DFT results

crystal	system	method	shortest Ni-Ni distance within the cluster [Å]	shortest distance to a surface Pt atom [Å]	net Bader charge on the cluster [e]	net Hirshfeld spin moment on the cluster [μB]	adhesion energy against the free cluster frozen in this shape (positive if bound) [eV]
a 6-atom Ni cluster on Pt(111)	lowest heaped or upright form	r2SCAN+rVV10	2.23	2.44	1.60	6.8	13.19